First-principles data

## zinc-blende GaP [F-43m], O on P's site next to Zn on Ga's site, charge -1, spin 1/2, about Cs symmetry, nucleus: Ga with 3 P at 2.38 to 2.39 Å, with the most spin
DD-PBE0 on HSE06 geometries results
remark: this charge is never the stable one; the isotropic part lacks core polarization
isotropic ⁶⁹Ga hyperfine coupling a: 1986 MHz
axial ⁶⁹Ga hyperfine coupling b (A∥ = a + 2b): 67.5 MHz

## monoclinic ZrO2, vacancy-gallium pair (Vac_{O}–Ga_{Zr}), charge -2, spin 1/2, on the O site with 3 Zr at a mean 2.09 Å, about C1 symmetry, nucleus: Zr with 7 O at 2.09 to 2.27 Å, 3.36 Å from the atom with the most spin
HSE results
remark: hardly checked against measurements for such a metal; much of the isotropic part may be the PAW potential's error; the isotropic part is numerically unsure by about 3 MHz; the orbital term is left out, and may be large; the isotropic part lacks core polarization
isotropic ⁹¹Zr hyperfine coupling a: 16.4 MHz

## dissociation of adsorbed HCOOH into adsorbed COOH and H on Ir(211) at an EtCp precoverage of 1.6 nm⁻², cell cross-section 1.82 nm^2
RPBE//rev-vdW-DF2 results
remark: the clean surface's cell may differ in width; the clean surface's value is doubtful
energy of the transition state less that on the clean surface, both relative to the gas: 0.27 eV

## (101)-oriented alpha-cristobalite SiO2 with a silanol number of 4.9 OH/nm2 (all single silanols), reaction O-H* + ZnMe2 → O-ZnMe* + CH4 (first ligand exchange), slab area 1.63 nm² per cell
r²SCAN+rVV10 results
remark: not checked against measurements
adsorption energy before reaction (negative if bound): -0.58 eV
reaction energy (from the separated reactants to the separated products): -1.36 eV
reaction energy (from the separated reactants to the adsorbed products, before desorption): -1.52 eV
desorption energy of the gaseous product: 0.16 eV

## intermediate in the gas-phase ligand-exchange reaction RuHCl(CO)3 + AlH3 → RuH2(CO)3 + AlH2Cl, singlet state, after bond formation but before bond cleavage
ωB97X-D3(BJ) results
entropy at 298 K and 1 bar relative to the separated reactants: -161.6 J/(mol K)
Ru-Al distance (additional bond between the two reactants): 2.70 Å
Ru-Al Mayer bond order (additional bond between the two reactants): 0.31
total Hirshfeld charge on the first reactant's atoms: 0.12 e

## non-crystalline InGaZnO4, O atom (of a hydroxyl; neighbours Zn at 2.03 Å (which has 4 O), Zn at 2.07 Å (5 O), In at 2.35 Å (6 O); H at 0.970 Å; 0.97 Å from the defect) at interstitial H (charge +1; as a hydroxyl; nearest metals In at 2.5 Å, Zn at 2.5 Å, Zn at 2.5 Å, Ga at 2.8 Å and Zn at 3.1 Å)
HSE06 on r²SCAN geometries results
remark: such values missed their lab check; a learned potential made the glass
quadrupole coupling C_Q of ¹⁷O: -5.98 MHz
field-gradient asymmetry η: 0.31

## hydroxylated monoclinic HfO2(-111), with 2.3 terminal OH and 2.3 bridging OH per nm², band of the Hf-O stretch of OH bonded to Ga and Hf (mixed with the Ga-O stretch of OH bonded to Ga and Hf; one mode per cell) at the reacting site after the step O-H* + GaEt3 → O-GaEt2* + C2H6, 1.3 nm² cell
r²SCAN+rVV10 results
remark: not checked against measurements; the product may have lower forms; less sure, as it couples to atoms that were held
infrared intensity (per cell, field normal to the surface): 6.8 km/mol

## amorphous oxide of In and Ga in the atomic ratio 1:2, Ga atom (bonded to 5 O; 3.30 Å from the defect) at an O vacancy (charge +2; the missing O was bonded to 3 Ga; nearest metals Ga at 2.1 Å, Ga at 2.4 Å, Ga at 2.5 Å, In at 3.2 Å and Ga at 3.3 Å)
r²SCAN results
remark: such values missed their lab check; a learned potential made the glass
quadrupole coupling C_Q of ⁷¹Ga: 15.6 MHz
field-gradient asymmetry η: 0.64

## a-InGaZnO (In:Ga:Zn = 10:1:1), O atom (neighbours Zn at 2.02 Å (which has 4 O), In at 2.05 Å (5 O), In at 2.12 Å (6 O)), defect-free quenched configuration #6, spectral broadening 1 eV, measured ZnO peak used as the energy calibration standard
r²SCAN with a full core hole results
remark: not checked against measurements; a learned potential made the glass
peak cross-section of the O K-edge absorption (1st of 3 peaks): 0.89 Mb
peak cross-section of the O K-edge absorption (2nd of 3 peaks): 0.98 Mb
peak cross-section of the O K-edge absorption (3rd of 3 peaks): 0.45 Mb

## pristine (10-10) facet of AlN, reaction PH3(g) → PH2* + H* (dissociative adsorption; PH2 goes to the Al atom and H to the N atom) at two top atoms that face each other across a trough (bare Al and bare N), slab area 1.23 nm² per cell
HSE06-D3(BJ)//r²SCAN+rVV10 results
remark: r2SCAN+rVV10 missed its lab check on barriers
activation barrier (from the adsorbed state): 0.31 eV
transition-state energy (relative to the separated reactants): -0.97 eV
reverse barrier: 1.07 eV

## reaction Ru(cymene)(chd)* → Ru(cyclo[CH2CHCHCHCHCH])(cymene)* + H* on Ru(10-15) precovered with 5.9 CO per nm², 1.69 nm² cell, chd: 1,3-cyclohexadiene, cymene: p-cymene
harmonic transition-state theory on rev-vdW-DF2 results
remark: this method missed its lab check on clean surfaces' barriers; the barrier may be too high, as the path starts above the reactants' lowest state; any barrier to entering the layer is left out; may be too fast, as any rise to the separated fragments isn't counted
log10 of the reaction probability per collision from the gas (300 °C, if the layer doesn't block it): 0.0

## Li at an Ti site in a-Ti42Si8N50, arithmetic mean over sites
r²SCAN results
remark: not checked against measurements; a learned potential made the glass
substitution energy (against bulk Li and bulk Ti): 0.95 eV

## initially bare Si(100), with buckled dimers (p(2×2)), after adding 13.5 F per nm², one impact of a neutral 15 eV Ar atom, incident along the normal, on a line that passes 0.72 Å from F 1.0 Å above the top and 1.81 Å from Si 0.2 Å below the top, slab at 0 K
RPBE molecular dynamics results
remark: not checked against measurements; one trajectory, not a mean
kinetic energy of the reflected Ar: 1.20 eV
share of its energy that the reflected Ar keeps: 8.0 %

## near-interface V_In at the cation-terminated In0.5Ga0.5As(001)/Al2O3 interface, 3.3 Å into the In0.5Ga0.5As from interface 2, the lower cation-terminated (001) face of In0.5Ga0.5As against Al2O3, at a site bonded to 4 As
HSE results
remark: one site in one model; one charge is only metastable; the defect moves or rebonds away from this site; this method missed its lab check
transition level above valence band of In0.5Ga0.5As (+2/+1): -0.41 eV
transition level below conduction band of In0.5Ga0.5As (+2/+1): 0.93 eV
transition level above valence band of amorphous Al2O3 (+2/+1): 1.50 eV
transition level below conduction band of amorphous Al2O3 (+2/+1): 3.93 eV

## Si(001)-2×1 with an P top layer, adsorbate-free, neutral Sb atom on Si's site, slab area 2.36 nm² per cell
r²SCAN+rVV10 results
remark: a carrier lies partly on the slab's underside
Hirshfeld charge of the Sb atom (in the second atomic layer): 0.17 e
Hirshfeld charge of the Sb atom (in the third atomic layer (between the dimer rows)): 0.14 e
Hirshfeld charge of the Sb atom (in the fourth atomic layer (under a dimer row)): 0.13 e

## TiSi2(001) (Strukturbericht C54, clean surface), O atom (bonded to C, and to Si and Ti of the surface) of intact adsorbed HCHO, adsorbed at a surface density of 0.64 × 10¹⁴ per cm²
r²SCAN on r²SCAN+rVV10 geometries results
remark: the thin slab distorts; the surface is metastable, as it has a lower form
Bader charge of O (ground state): -1.35 e
Bader charge of O (with the core hole, counting its charge): -0.83 e
adsorbate's gain of Bader electrons with the core hole (which overstates the charge transfer): 0.45